First-principles data

r²SCAN run on Ni3Sn (P6_3/mmc) finished: magnetic moment = 0.0 μB/atom
r²SCAN run on CaSnO2(C2O4) (Cmmm) finished: crystal density = 3.66 g/cc, formation energy with respect to competing phases = 205 meV atom⁻¹, cohesive energy = 5.54 eV atom⁻¹